DFT results

According to r2SCAN + a Boltzmann size-effect model, tetragonal molybdenum disilicide ((110) surface orientation, in-plane transport direction orthogonal to [1-11], no grain boundaries, purely diffuse surface scattering) (remark: not checked against measurements; its bulk resistivity comes from a calculation that missed its lab check) has a square-wire resistivity at 295 K (5 nm wide) of 169 μΩ cm, a square-wire resistivity at 295 K (10 nm wide) of 91.9 μΩ cm and a square-wire resistivity at 295 K (20 nm wide) of 53.1 μΩ cm.